Simulation summary

With r2SCAN (VASP, relaxed, arrangements: 3, mesh: 3), we obtain for B hopping along Si⁰-Si²⁺-O at a thick rough Si(001)/SiO2 interface, model C (entry 34: Si-Si 2.36 Å, Si-O-Si 138°) a reaction energy of the hop of -1.39 eV.
With r²SCAN, we obtain for a-Ti₀.₅₀Si₀.₅₀/Si (wide contact sample 1, dopant: Se_Si, plane 5, site 8, NN: 4 Si) a dopant-induced volume change of 1.80 Å^3, a residual energy following removal of the dopant impurity of 0.00049 eV and a size of the volume change retained after the dopant is taken out of 0.26 Å^3.
With HSE06 + SOC, we obtain for As in a void of the film (site 1, with 3 Ti and 3 Si as neighbours) at a contact of amorphous Ti0.62Si0.38 on Si, sample 2 a segregation energy E_seg from the bulk of -1.55 eV and an electron Schottky barrier shift Δφ_Bn of 0.150 eV.
Calculations on oxygen on a monolayer of Ti on Ir on Pt(111) at +0.6% strain with RPA (GPAW, free layers: 2, layers: 4) yield an adsorption energy of oxygen at a coverage of 1/4 ML of -6.26 eV.